{"formula": "(101̄1) BaFe₂H₆ surface", "sg": "No. 191", "case": "12.3 Å slab", "xc": "r²SCAN+rVV10", "remark": "doubtful: it includes the strain energy of another functional's geometry", "γ_surf [J/m²]": 0.80}
{"formula": "Nb4Mo", "sg": "I4/m", "case": "(110) surface, 5.1 Å film", "xc": "r2SCAN meta-GGA", "γ_surf [J/m²]": 2.63}